Relaxed structures from a DFT study of As on Ga's site near the interface of pseudomorphic In0.5Ga0.5As on InP(001)

They can include metastable forms and reference structures, such as a clean host or a free molecule. Learned potentials proposed many of the starting structures, and made any amorphous part.

A periodic cell (As57Ga23In72P40, charge -2), relaxed in r2SCAN:
192
Lattice="11.8138 0 0 0 11.8138 0 0 0 35.5036" pbc="T T T"
As 10.291 1.555 0.738
As 1.543 4.346 0.743
As 4.38 7.476 0.744
As 7.455 10.265 0.733
As 4.38 1.575 0.755
As 7.444 4.338 0.755
As 10.294 7.481 0.753
As 1.541 10.245 0.759
In 0.01 0.004 2.21
In 5.923 0.006 2.195
Ga 8.87 2.934 2.216
Ga 2.956 2.963 2.231
In 0.018 5.913 2.201
In 5.91 5.913 2.201
Ga 2.967 8.857 2.234
Ga 8.875 8.889 2.215
As 10.235 4.414 3.633
As 7.515 7.406 3.631
As 1.616 1.468 3.67
As 7.515 1.465 3.676
As 4.307 4.451 3.673
As 1.614 7.375 3.68
As 4.33 10.35 3.656
As 10.229 10.356 3.684
Ga 8.873 5.912 5.047
In 0.007 2.943 5.147
In 5.91 2.961 5.142
In 5.919 8.866 5.143
Ga 2.98 11.809 5.138
Ga 8.868 0.002 5.165
Ga 2.961 5.908 5.17
In 0.034 8.882 5.165
As 7.489 4.526 6.518
As 10.251 7.308 6.52
As 4.336 1.461 6.604
As 10.217 1.483 6.615
As 1.602 4.42 6.617
As 4.326 7.389 6.613
As 7.519 10.321 6.618
As 1.627 10.377 6.609
Ga 8.835 3.057 7.973
Ga 8.878 8.727 7.994
Ga 2.96 2.925 8.084
In 0.012 5.909 8.1
In 5.903 5.905 8.1
Ga 2.97 8.883 8.079
In 5.925 11.801 8.112
In 11.773 11.796 8.118
As 7.454 1.671 9.418
As 10.276 10.116 9.386
As 10.213 4.428 9.533
As 1.623 7.388 9.546
As 1.583 1.471 9.552
As 4.313 4.411 9.55
As 7.482 7.389 9.557
As 4.351 10.312 9.587
As 9.343 0.496 10.509
Ga 2.961 -0.001 11.002
In 11.783 2.943 11.034
Ga 2.983 5.92 11.003
Ga 8.862 5.909 10.998
In 11.798 8.805 11.025
In 5.887 2.961 11.069
In 6.025 8.949 11.137
As 7.709 10.475 12.419
As 4.337 1.417 12.515
As 1.615 4.452 12.462
As 7.489 4.463 12.509
As 4.338 7.409 12.468
As 10.196 7.353 12.516
As 1.554 10.357 12.469
As 10.242 1.629 12.66
Ga 2.949 2.94 13.907
Ga 2.942 8.87 13.909
Ga 8.735 8.851 13.91
In 5.981 11.699 13.928
Ga 8.825 3.026 14.038
In 5.887 5.931 13.989
In 11.811 5.883 13.965
In 11.769 11.801 13.995
As 1.594 1.494 15.416
As 7.464 1.498 15.439
As 4.293 4.392 15.419
As 1.586 7.416 15.41
As 4.293 10.316 15.416
As 10.173 10.271 15.421
As 10.207 4.451 15.493
As 7.5 7.383 15.475
Ga 2.938 5.906 16.833
Ga 2.942 11.81 16.843
Ga 8.85 11.812 16.834
In 5.88 2.942 16.928
In 11.808 2.941 16.91
Ga 8.845 5.915 16.916
In 5.881 8.857 16.906
In 11.794 8.859 16.91
As 10.263 1.368 18.345
As 1.53 4.528 18.342
As 4.349 7.277 18.346
As 1.532 10.429 18.346
As 7.431 10.435 18.34
As 4.34 1.372 18.362
As 7.43 4.507 18.375
As 10.266 7.303 18.383
In 8.848 2.932 19.903
In 2.935 2.954 19.898
In 5.889 5.901 19.948
In 11.806 5.901 19.949
In 2.938 8.852 19.892
In 8.842 8.877 19.905
In 5.895 11.809 19.943
In 11.803 11.804 19.941
P 1.455 1.495 21.408
P 7.366 1.485 21.418
P 4.421 4.403 21.414
P 10.333 4.398 21.407
P 1.462 7.4 21.414
P 7.363 7.405 21.407
P 4.424 10.306 21.405
P 10.332 10.319 21.418
In 8.851 5.904 22.849
In 5.898 2.95 22.896
In 11.803 2.949 22.9
In 2.943 5.904 22.862
In 5.895 8.857 22.898
In 11.804 8.857 22.896
In 2.944 11.811 22.851
In 8.85 11.81 22.868
P 4.416 1.464 24.356
P 10.323 1.467 24.365
P 1.473 4.433 24.36
P 7.382 4.436 24.355
P 4.416 7.373 24.361
P 10.322 7.371 24.356
P 1.475 10.342 24.356
P 7.379 10.338 24.363
In 2.948 2.951 25.827
In 8.853 2.954 25.829
In 5.902 5.905 25.828
In 11.807 5.905 25.827
In 2.947 8.86 25.828
In 8.855 8.856 25.828
In 5.9 11.813 25.828
In 11.809 11.812 25.829
P 1.471 1.475 27.304
P 7.377 1.475 27.304
P 4.427 4.428 27.303
P 10.335 4.429 27.304
P 1.471 7.381 27.304
P 7.378 7.381 27.304
P 4.427 10.335 27.304
P 10.334 10.334 27.304
In 2.953 0.001 28.777
In 8.859 0.001 28.779
In -0.001 2.954 28.778
In 5.905 2.955 28.778
In 2.952 5.908 28.779
In 8.86 5.908 28.777
In -0.001 8.861 28.778
In 5.906 8.861 28.777
P 4.424 1.485 30.248
P 10.332 1.486 30.25
P 7.389 4.425 30.246
P 4.426 7.392 30.249
P 10.332 7.39 30.248
P 1.485 10.33 30.247
P 1.482 4.422 30.25
P 7.389 10.329 30.25
In 0.007 0.003 31.706
In 5.908 0.003 31.708
In 2.956 2.954 31.75
In 8.863 2.961 31.746
In 0.002 5.909 31.709
In 5.912 5.911 31.708
In 2.958 8.866 31.748
In 8.864 8.86 31.748
P 1.476 1.454 33.2
P 7.379 1.463 33.19
P 4.442 4.455 33.193
P 10.345 4.457 33.2
P 1.476 7.365 33.193
P 7.383 7.362 33.2
P 4.44 10.364 33.2
P 10.354 10.357 33.189
In 2.959 0.003 34.717
In 8.87 0.005 34.685
In 0.006 2.958 34.659
In 5.911 2.958 34.659
In 2.96 5.911 34.701
In 8.867 5.911 34.718
In 0.011 8.864 34.659
In 5.915 8.866 34.66

A periodic cell (As57Ga23In72P40, charge +1, net moment 1 μB), relaxed in r2SCAN:
192
Lattice="11.8138 0 0 0 11.8138 0 0 0 35.5036" pbc="T T T"
As 10.269 1.559 0.747
As 4.367 1.566 0.759
As 1.527 4.331 0.759
As 7.433 4.328 0.757
As 4.366 7.473 0.753
As 10.274 7.473 0.758
As 1.526 10.236 0.757
As 7.431 10.237 0.762
Ga 2.947 2.947 2.23
Ga 8.85 2.933 2.22
In 5.895 5.899 2.185
In 11.806 5.901 2.192
Ga 2.945 8.85 2.226
Ga 8.851 8.85 2.231
In 5.893 11.805 2.195
In 11.797 11.804 2.183
As 7.497 1.448 3.678
As 1.583 1.45 3.663
As 4.297 4.446 3.676
As 10.206 4.423 3.659
As 1.598 7.356 3.677
As 7.496 7.351 3.672
As 4.288 10.345 3.677
As 10.203 10.346 3.675
In 5.894 2.946 5.123
In 0.001 2.953 5.124
Ga 8.842 5.864 5.124
In 5.892 8.847 5.12
In 11.808 8.851 5.119
Ga 2.914 11.796 5.141
Ga 8.842 11.795 5.149
Ga 2.947 5.901 5.161
As 4.258 1.489 6.573
As 10.216 1.475 6.592
As 1.585 4.423 6.617
As 7.483 4.414 6.613
As 10.236 7.314 6.553
As 4.307 7.382 6.616
As 1.562 10.327 6.623
As 7.483 10.318 6.601
In 5.838 0.007 8.021
Ga 8.869 8.765 7.985
In 0.014 0.059 8.086
Ga 2.933 2.948 8.091
Ga 8.912 2.982 8.059
In 5.898 5.901 8.088
In 11.813 5.893 8.099
Ga 2.942 8.859 8.081
As 7.458 1.52 9.484
As 7.494 7.384 9.543
As 10.265 10.222 9.45
As 4.302 10.325 9.548
As 1.571 1.514 9.594
As 4.321 4.408 9.554
As 10.245 4.411 9.576
As 1.586 7.392 9.554
As 8.057 11.011 10.207
Ga 2.934 5.88 11.007
Ga 8.849 5.893 10.995
Ga 2.936 11.803 11
In 5.918 2.974 11.084
In 5.852 8.805 11.056
In 0.032 8.854 11.093
In 11.732 2.885 11.155
As 10.047 1.357 12.388
As 4.302 1.466 12.477
As 1.579 4.429 12.48
As 7.534 4.447 12.514
As 4.274 7.334 12.506
As 10.234 7.345 12.481
As 7.487 10.307 12.524
As 1.573 10.402 12.521
In 11.749 0.142 13.931
Ga 8.986 2.935 13.906
Ga 2.956 2.969 13.937
Ga 2.948 8.885 13.934
In 5.926 0.078 13.993
In 0.027 5.905 13.996
In 5.926 5.91 13.988
Ga 8.945 8.848 13.96
As 1.612 1.517 15.417
As 7.553 1.55 15.416
As 4.322 4.407 15.42
As 10.229 4.428 15.437
As 1.613 7.432 15.424
As 7.522 7.435 15.412
As 4.338 10.325 15.396
As 10.258 10.346 15.41
Ga 2.974 0.015 16.843
Ga 8.866 0.004 16.847
In 0.02 2.97 16.926
In 5.929 2.963 16.925
Ga 2.969 5.918 16.854
Ga 8.879 5.93 16.866
In 0.016 8.885 16.926
In 5.923 8.879 16.923
As 4.38 1.391 18.335
As 10.285 1.387 18.328
As 1.556 4.546 18.341
As 7.461 4.548 18.338
As 4.381 7.299 18.332
As 10.287 7.311 18.342
As 1.565 10.454 18.334
As 7.459 10.45 18.34
In 0.014 0.014 19.948
In 2.966 2.965 19.904
In 8.874 2.963 19.901
In 2.967 8.871 19.905
In 8.871 8.876 19.912
In 5.916 0.013 19.956
In 0.011 5.921 19.955
In 5.918 5.92 19.956
P 1.481 1.512 21.396
P 7.388 1.513 21.396
P 4.447 4.419 21.398
P 10.354 4.419 21.395
P 1.481 7.42 21.398
P 7.387 7.419 21.4
P 4.447 10.325 21.398
P 10.357 10.33 21.397
In 2.961 0.009 22.863
In 8.869 0.011 22.863
In 0.008 2.963 22.903
In 5.916 2.963 22.904
In 2.961 5.916 22.864
In 8.868 5.915 22.863
In 0.008 8.871 22.904
In 5.914 8.87 22.907
P 4.432 1.478 24.35
P 10.339 7.385 24.349
P 10.339 1.479 24.351
P 1.489 4.447 24.35
P 7.397 4.447 24.351
P 4.431 7.384 24.351
P 1.49 10.354 24.352
P 7.398 10.355 24.35
In 0.004 0.006 25.832
In 5.912 0.006 25.832
In 2.958 2.959 25.831
In 8.865 2.959 25.832
In 0.004 5.913 25.832
In 5.911 5.912 25.832
In 2.958 8.866 25.832
In 8.865 8.866 25.831
P 1.479 1.482 27.301
P 7.386 1.482 27.301
P 4.435 4.435 27.301
P 10.343 4.436 27.301
P 1.479 7.389 27.301
P 7.386 7.389 27.3
P 4.436 10.343 27.3
P 10.342 10.342 27.301
In 2.954 0.002 28.779
In 8.861 0.002 28.78
In 0.001 2.956 28.779
In 5.908 2.956 28.779
In 2.954 5.909 28.78
In 8.861 5.909 28.779
In 0.001 8.863 28.779
In 5.908 8.862 28.779
P 4.424 1.487 30.25
P 10.332 7.392 30.25
P 10.332 1.486 30.251
P 1.483 4.423 30.251
P 7.39 4.424 30.251
P 4.425 7.394 30.251
P 1.483 10.331 30.251
P 7.389 10.33 30.251
In 2.951 2.951 31.748
In 8.858 2.952 31.748
In 5.904 5.905 31.707
In 11.811 5.905 31.706
In 2.951 8.859 31.748
In 8.857 8.857 31.746
In 5.902 11.812 31.704
In 11.811 11.812 31.707
P 7.372 1.45 33.2
P 1.467 1.451 33.204
P 4.433 4.451 33.203
P 10.34 4.452 33.203
P 1.466 7.358 33.202
P 7.375 7.357 33.204
P 4.433 10.36 33.203
P 10.339 10.356 33.201
In 5.901 2.947 34.651
In 11.808 2.949 34.653
In 2.946 5.901 34.704
In 8.855 5.901 34.707
In 5.902 8.856 34.652
In 11.807 8.855 34.652
In 2.947 11.809 34.707
In 8.849 11.803 34.7

A periodic cell (As57Ga23In72P40, charge -1, net moment 1 μB), relaxed in r2SCAN:
192
Lattice="11.8138 0 0 0 11.8138 0 0 0 35.5036" pbc="T T T"
As 10.283 1.548 0.738
As 1.539 4.333 0.744
As 4.375 7.468 0.744
As 7.448 10.248 0.739
As 4.378 1.566 0.754
As 7.44 4.328 0.752
As 10.288 7.472 0.754
As 1.535 10.236 0.754
Ga 8.862 2.926 2.211
Ga 2.953 2.951 2.227
In 0.009 5.898 2.193
In 5.904 5.901 2.192
Ga 2.959 8.848 2.225
Ga 8.866 8.87 2.217
In 0 11.806 2.196
In 5.916 11.808 2.191
As 10.224 4.404 3.636
As 7.506 7.383 3.64
As 1.602 1.457 3.664
As 7.51 1.452 3.676
As 4.304 4.441 3.672
As 1.61 7.358 3.67
As 4.317 10.341 3.656
As 10.218 10.347 3.679
In 0 2.936 5.137
In 5.901 2.945 5.134
Ga 8.867 5.891 5.061
In 0.017 8.856 5.136
In 5.912 8.858 5.13
Ga 2.966 11.807 5.127
Ga 2.956 5.899 5.161
Ga 8.862 11.808 5.161
As 7.487 4.488 6.538
As 10.243 7.3 6.524
As 4.311 1.46 6.599
As 10.224 1.469 6.618
As 1.592 4.415 6.609
As 4.324 7.38 6.607
As 1.622 10.341 6.586
As 7.51 10.315 6.611
Ga 8.856 3.038 7.987
Ga 8.882 8.739 7.982
Ga 2.942 2.928 8.079
In 0.011 5.902 8.091
In 5.902 5.898 8.094
Ga 2.971 8.868 8.072
In 5.907 11.8 8.083
In 11.811 11.767 8.081
As 7.421 1.663 9.416
As 10.265 10.145 9.396
As 4.297 4.416 9.543
As 10.22 4.423 9.541
As 1.614 7.389 9.539
As 7.496 7.384 9.541
As 1.565 1.47 9.553
As 4.332 10.324 9.568
As 9.063 0.272 10.724
Ga 2.949 0.002 11.003
Ga 2.977 5.928 10.996
Ga 8.861 5.91 11.001
In 11.809 8.824 11.016
In 5.88 2.987 11.061
In 11.812 2.97 11.055
In 5.984 8.914 11.077
As 4.328 1.44 12.496
As 1.619 4.468 12.48
As 7.493 4.47 12.505
As 4.332 7.405 12.47
As 10.215 7.358 12.5
As 1.558 10.363 12.472
As 7.617 10.399 12.479
As 10.232 1.611 12.629
Ga 2.96 2.952 13.918
Ga 8.81 8.839 13.94
Ga 2.95 8.883 13.91
In 11.79 0.01 13.996
Ga 8.851 3.047 14.027
In 0.006 5.907 13.982
In 5.897 5.939 13.989
In 5.959 11.772 13.957
As 1.605 1.511 15.421
As 7.493 1.522 15.435
As 4.306 4.405 15.419
As 1.603 7.432 15.414
As 4.305 10.326 15.412
As 10.198 10.295 15.424
As 10.219 4.465 15.493
As 7.507 7.399 15.467
Ga 2.959 0.012 16.847
Ga 8.859 0.01 16.844
Ga 2.951 5.918 16.84
In 0.005 2.957 16.921
In 5.899 2.961 16.932
Ga 8.858 5.935 16.917
In 0 8.874 16.921
In 5.895 8.873 16.913
As 10.273 1.38 18.344
As 1.543 4.542 18.343
As 4.362 7.29 18.343
As 1.548 10.447 18.345
As 7.442 10.448 18.341
As 4.358 1.386 18.356
As 7.444 4.527 18.371
As 10.279 7.318 18.38
In 0 0.004 19.945
In 5.906 0.009 19.948
In 8.86 2.947 19.906
In 2.949 2.966 19.901
In 2.951 8.865 19.896
In 8.855 8.888 19.91
In 0.003 5.914 19.953
In 5.901 5.914 19.952
P 1.468 1.507 21.404
P 7.377 1.499 21.413
P 4.433 4.415 21.41
P 10.345 4.41 21.404
P 1.473 7.413 21.41
P 7.374 7.417 21.405
P 4.436 10.318 21.403
P 10.344 10.33 21.415
In 2.952 0.005 22.853
In 8.86 0.007 22.869
In 5.906 2.959 22.899
In 11.812 2.958 22.901
In 2.953 5.913 22.863
In 8.859 5.912 22.852
In -0.001 8.866 22.899
In 5.904 8.866 22.9
P 4.424 1.472 24.354
P 10.332 1.476 24.361
P 1.482 4.441 24.357
P 7.39 4.443 24.353
P 4.425 7.38 24.358
P 10.33 7.378 24.353
P 1.483 10.35 24.354
P 7.388 10.347 24.359
In 0.001 0.003 25.829
In 5.905 0.003 25.828
In 2.953 2.955 25.827
In 8.859 2.959 25.829
In 5.907 5.91 25.828
In 11.812 5.91 25.828
In 2.953 8.864 25.828
In 8.86 8.861 25.828
P 1.476 1.478 27.302
P 7.382 1.478 27.302
P 4.432 4.431 27.302
P 10.339 4.432 27.303
P 1.476 7.385 27.301
P 7.383 7.384 27.302
P 4.432 10.338 27.302
P 10.339 10.338 27.302
In 2.954 0 28.776
In 8.861 0 28.777
In 0 2.954 28.776
In 5.907 2.954 28.777
In 2.954 5.907 28.777
In 8.861 5.907 28.776
In 0 8.86 28.776
In 5.907 8.861 28.776
P 4.425 1.483 30.247
P 10.333 1.484 30.249
P 1.483 4.421 30.249
P 7.391 4.422 30.247
P 4.426 7.391 30.249
P 10.333 7.389 30.247
P 1.485 10.328 30.247
P 7.391 10.327 30.249
In 2.954 2.95 31.746
In 8.861 2.954 31.745
In 0 5.904 31.705
In 5.909 5.905 31.705
In 2.955 8.86 31.747
In 8.861 8.855 31.744
In 0.004 11.811 31.704
In 5.906 11.812 31.704
P 1.474 1.449 33.199
P 7.377 1.453 33.192
P 4.439 4.449 33.193
P 10.344 4.451 33.2
P 1.472 7.358 33.194
P 7.381 7.356 33.199
P 4.438 10.358 33.2
P 10.349 10.351 33.19
In 0.001 2.948 34.654
In 5.907 2.95 34.653
In 2.955 5.902 34.698
In 8.862 5.902 34.712
In 0.004 8.855 34.654
In 5.91 8.857 34.654
In 2.955 11.809 34.711
In 8.864 11.808 34.686

A periodic cell (As57Ga23In72P40, charge -1, net moment 1 μB), relaxed in r2SCAN:
192
Lattice="11.8138 0 0 0 11.8138 0 0 0 35.5036" pbc="T T T"
As 1.543 4.349 0.75
As 7.448 10.266 0.747
As 4.386 1.58 0.753
As 10.29 1.575 0.751
As 7.447 4.348 0.753
As 4.383 7.486 0.751
As 10.294 7.489 0.754
As 1.543 10.252 0.757
In 0.009 0.009 2.2
In 5.914 0.011 2.204
Ga 2.966 2.967 2.226
Ga 8.87 2.961 2.227
In 0.015 5.918 2.198
In 5.917 5.92 2.198
Ga 2.968 8.87 2.235
Ga 8.877 8.891 2.219
As 7.517 7.408 3.644
As 1.619 1.471 3.661
As 7.518 1.473 3.674
As 10.226 4.449 3.658
As 4.313 4.459 3.671
As 1.618 7.377 3.674
As 4.314 10.363 3.678
As 10.227 10.366 3.68
In 0.017 2.956 5.122
In 5.911 2.963 5.132
Ga 8.876 5.948 5.098
In 0.025 8.873 5.14
In 5.93 8.884 5.142
Ga 2.957 0.012 5.158
Ga 8.869 0.018 5.162
Ga 2.969 5.92 5.162
As 7.497 4.506 6.535
As 4.327 1.479 6.606
As 10.266 1.474 6.597
As 1.601 4.433 6.599
As 4.338 7.398 6.608
As 10.244 7.373 6.573
As 7.538 10.33 6.614
As 1.6 10.359 6.617
Ga 8.894 3.043 7.937
In 5.949 0.011 8.073
Ga 2.946 2.947 8.07
In 0.024 5.928 8.075
In 5.917 5.916 8.098
Ga 2.976 8.881 8.07
Ga 8.983 8.889 8.087
In 11.73 11.703 8.146
As 7.482 1.68 9.373
As 1.575 1.447 9.508
As 10.215 4.449 9.511
As 4.273 4.454 9.536
As 1.594 7.426 9.54
As 7.536 7.403 9.519
As 4.343 10.354 9.551
As 10.036 10.429 9.645
In 11.725 8.923 10.901
Ga 2.949 0.013 11.005
In 11.806 2.948 10.954
In 5.898 2.991 10.986
Ga 2.924 5.928 10.994
Ga 8.856 5.918 11.007
In 5.938 8.852 11.012
As 8.185 0.621 11.623
As 1.568 10.321 12.431
As 4.345 1.454 12.466
As 1.58 4.419 12.463
As 7.496 4.451 12.483
As 4.312 7.373 12.47
As 10.27 7.35 12.463
As 10.258 1.561 12.591
As 7.492 10.184 12.65
Ga 2.953 2.927 13.892
Ga 2.94 8.864 13.897
Ga 8.87 3.027 13.99
In 0.014 5.889 13.967
In 5.898 5.906 13.969
Ga 8.895 8.72 13.987
In 0.002 11.746 13.97
In 5.912 11.786 13.993
As 1.582 1.493 15.398
As 7.508 1.513 15.421
As 4.293 4.384 15.402
As 1.603 7.41 15.408
As 4.266 10.309 15.425
As 10.2 10.276 15.428
As 10.222 4.45 15.478
As 7.495 7.357 15.479
Ga 8.854 -0.001 16.842
Ga 2.953 5.9 16.832
Ga 2.924 11.808 16.848
In 0.002 2.946 16.913
In 5.896 2.945 16.913
Ga 8.85 5.895 16.918
In 0.004 8.85 16.919
In 5.887 8.866 16.904
As 4.348 1.371 18.336
As 10.274 1.367 18.339
As 1.543 4.527 18.335
As 4.362 7.275 18.335
As 7.44 10.434 18.334
As 7.434 4.501 18.372
As 10.272 7.294 18.368
As 1.532 10.429 18.353
In 8.86 2.931 19.905
In 2.951 2.953 19.893
In 0.002 5.9 19.946
In 5.899 5.905 19.949
In 2.954 8.851 19.892
In 8.853 8.871 19.902
In 5.898 11.812 19.935
In 11.807 11.809 19.95
P 1.468 1.499 21.4
P 7.369 1.487 21.406
P 4.43 4.405 21.405
P 10.342 4.4 21.4
P 1.47 7.402 21.403
P 7.373 7.407 21.401
P 4.434 10.31 21.398
P 10.336 10.317 21.411
In 2.953 -0.001 22.851
In 0 2.952 22.898
In 5.905 2.952 22.896
In 2.952 5.906 22.859
In 8.86 5.905 22.85
In -0.001 8.858 22.895
In 5.905 8.861 22.897
In 8.855 11.812 22.865
P 7.389 4.438 24.35
P 4.423 1.467 24.351
P 10.33 1.47 24.354
P 1.481 4.437 24.355
P 4.423 7.376 24.353
P 10.33 7.374 24.35
P 1.482 10.345 24.35
P 7.386 10.342 24.358
In 0.001 0.001 25.826
In 5.907 0.003 25.829
In 2.955 2.954 25.826
In 8.861 2.957 25.827
In 0.001 5.909 25.827
In 5.909 5.909 25.826
In 2.954 8.863 25.826
In 8.863 8.86 25.827
P 1.477 1.479 27.3
P 7.383 1.48 27.301
P 4.434 4.433 27.3
P 10.34 4.434 27.301
P 1.477 7.386 27.3
P 7.384 7.385 27.301
P 4.432 10.34 27.302
P 10.341 10.339 27.3
In 2.956 0.005 28.778
In 8.864 0.005 28.777
In 0.004 2.958 28.776
In 5.91 2.959 28.777
In 2.958 5.912 28.778
In 8.864 5.912 28.778
In 0.004 8.865 28.777
In 5.911 8.865 28.776
P 4.428 1.49 30.248
P 10.336 1.49 30.248
P 1.487 4.427 30.248
P 7.393 4.429 30.248
P 4.429 7.397 30.248
P 10.336 7.397 30.249
P 1.487 10.334 30.249
P 7.394 10.334 30.248
In 0.007 0.008 31.707
In 5.912 0.007 31.707
In 2.959 2.96 31.749
In 8.868 2.963 31.746
In 0.006 5.914 31.707
In 5.914 5.915 31.708
In 2.961 8.869 31.748
In 8.867 8.868 31.749
P 1.478 1.46 33.2
P 7.384 1.465 33.194
P 4.443 4.461 33.198
P 10.35 4.462 33.2
P 1.478 7.369 33.197
P 7.385 7.368 33.2
P 4.443 10.369 33.2
P 10.351 10.368 33.198
In 2.962 0.009 34.712
In 8.869 0.014 34.702
In 0.008 2.963 34.657
In 5.916 2.964 34.656
In 2.963 5.918 34.707
In 8.87 5.918 34.713
In 0.012 8.87 34.656
In 5.917 8.871 34.658

A periodic cell (As57Ga23In72P40, charge -2), relaxed in r2SCAN:
192
Lattice="11.8138 0 0 0 11.8138 0 0 0 35.5036" pbc="T T T"
As 10.278 1.541 0.739
As 1.531 4.33 0.747
As 4.369 7.463 0.744
As 7.436 10.245 0.743
As 4.37 1.563 0.755
As 7.43 4.326 0.752
As 10.281 7.466 0.753
As 1.526 10.235 0.753
Ga 2.945 2.946 2.237
Ga 8.849 2.915 2.213
In 5.897 5.898 2.203
In 11.812 5.894 2.202
Ga 2.948 8.844 2.227
Ga 8.857 8.859 2.224
In 0 11.806 2.211
In 5.905 11.806 2.203
As 10.214 4.39 3.629
As 7.501 7.373 3.65
As 7.499 1.45 3.682
As 1.601 1.456 3.679
As 4.296 4.435 3.677
As 1.603 7.355 3.672
As 4.295 10.34 3.655
As 10.211 10.341 3.675
Ga 8.85 5.853 5.07
In 0.005 8.852 5.142
In 5.894 8.858 5.127
In 5.886 2.939 5.154
In 11.796 2.929 5.154
Ga 2.945 5.892 5.17
Ga 2.96 11.8 5.157
Ga 8.859 11.797 5.166
As 10.236 7.274 6.503
As 4.316 1.446 6.626
As 10.189 1.48 6.62
As 1.576 4.415 6.616
As 7.485 4.45 6.565
As 4.314 7.379 6.604
As 1.594 10.338 6.605
As 7.466 10.335 6.593
Ga 8.854 8.741 7.901
Ga 2.934 2.924 8.083
Ga 8.736 2.934 8.085
In 0.004 5.909 8.11
In 5.891 5.883 8.085
Ga 2.963 8.865 8.079
In 11.765 11.775 8.084
In 6.012 0.11 8.159
As 10.227 10.094 9.339
As 4.32 4.384 9.545
As 10.191 4.418 9.52
As 7.512 7.376 9.507
As 4.343 10.368 9.513
As 1.547 1.46 9.558
As 1.629 7.379 9.557
As 7.71 1.387 9.663
In 6.005 2.893 10.908
In 11.772 2.969 11.04
Ga 2.99 5.897 10.991
Ga 8.864 5.905 11.004
In 5.943 8.891 10.976
In 11.785 8.857 10.986
Ga 2.961 11.809 11.002
As 9.433 11.345 11.496
As 4.344 1.495 12.438
As 1.607 4.449 12.473
As 7.449 4.483 12.473
As 4.336 7.412 12.462
As 10.225 7.368 12.487
As 1.561 10.363 12.457
As 7.506 10.26 12.606
As 10.22 1.69 12.706
In 11.752 0.007 13.937
Ga 2.956 2.942 13.904
Ga 2.958 8.897 13.887
In 5.923 0.058 13.959
Ga 8.837 3.148 14.015
In 0.013 5.911 13.967
In 5.885 5.939 13.971
Ga 8.849 8.782 13.994
As 1.615 1.476 15.402
As 7.522 1.554 15.426
As 4.299 4.405 15.409
As 1.616 7.439 15.403
As 4.325 10.333 15.4
As 10.203 10.301 15.426
As 10.227 4.496 15.515
As 7.498 7.365 15.494
Ga 2.979 0.021 16.837
Ga 8.862 0.012 16.839
Ga 2.951 5.917 16.831
In 0.024 2.943 16.882
In 5.903 2.97 16.919
Ga 8.869 5.942 16.946
In 0.013 8.88 16.91
In 5.899 8.875 16.907
As 10.282 1.389 18.334
As 1.539 4.538 18.335
As 4.362 7.293 18.34
As 1.564 10.451 18.34
As 7.44 10.455 18.343
As 4.372 1.392 18.359
As 7.448 4.523 18.383
As 10.29 7.336 18.393
In 0.009 0.009 19.93
In 8.867 2.943 19.904
In 2.952 2.971 19.89
In 0.007 5.911 19.947
In 5.902 5.92 19.948
In 2.953 8.865 19.892
In 8.858 8.902 19.91
In 5.909 0.012 19.951
P 1.472 1.51 21.401
P 7.383 1.499 21.421
P 4.434 4.418 21.41
P 10.347 4.411 21.407
P 1.476 7.411 21.411
P 7.377 7.422 21.405
P 4.436 10.319 21.406
P 10.353 10.34 21.416
In 8.86 5.915 22.849
In 2.952 0.007 22.85
In 8.867 0.01 22.869
In 0.003 2.959 22.897
In 5.907 2.961 22.896
In 2.955 5.915 22.861
In 0.002 8.867 22.894
In 5.906 8.869 22.899
P 4.425 1.473 24.354
P 10.337 1.479 24.365
P 1.484 4.443 24.358
P 7.391 4.446 24.354
P 4.427 7.382 24.36
P 10.332 7.381 24.353
P 7.392 10.349 24.359
P 1.484 10.352 24.355
In 0.001 0.002 25.831
In 5.907 0.004 25.826
In 2.953 2.955 25.827
In 8.859 2.961 25.828
In 5.907 5.91 25.829
In 11.812 5.91 25.826
In 2.952 8.865 25.827
In 8.86 8.861 25.828
P 1.476 1.478 27.304
P 7.382 1.479 27.302
P 4.431 4.431 27.303
P 10.339 4.434 27.303
P 1.475 7.385 27.302
P 7.383 7.385 27.304
P 4.432 10.34 27.302
P 10.338 10.337 27.303
In 2.953 0 28.779
In 8.858 0 28.779
In 5.905 2.953 28.778
In 11.812 2.953 28.778
In 2.951 5.907 28.779
In 8.859 5.907 28.779
In 5.905 8.861 28.777
In 11.813 8.859 28.778
P 4.423 1.483 30.248
P 10.331 1.483 30.249
P 1.48 4.421 30.249
P 7.388 4.421 30.247
P 4.424 7.39 30.248
P 10.331 7.388 30.248
P 1.483 10.327 30.247
P 7.388 10.327 30.249
In 2.95 2.948 31.749
In 8.858 2.952 31.749
In 5.905 5.904 31.709
In 11.81 5.903 31.711
In 2.952 8.858 31.75
In 8.857 8.853 31.747
In -0.001 11.81 31.708
In 5.903 11.81 31.709
P 1.469 1.447 33.199
P 7.374 1.452 33.194
P 4.434 4.448 33.193
P 10.339 4.448 33.2
P 1.469 7.357 33.195
P 7.377 7.354 33.199
P 10.343 10.35 33.19
P 4.433 10.356 33.199
In 5.899 2.946 34.658
In 11.808 2.945 34.66
In 2.948 5.898 34.705
In 8.855 5.898 34.717
In 5.904 8.854 34.659
In 11.81 8.852 34.659
In 2.95 11.807 34.717
In 8.856 11.801 34.695
